Q: What does PET-MAD, on structures that it relaxed and DFT didn't give for the (111) surface of L12 FeNi3 (space group Pm-3m) (remark: on (111), next to Fe and Ni)?
A: The dissociative adsorption energy of H2 with fragments on neighboring sites, relaxed and evaluated with a machine-learned potential is -1.44 eV.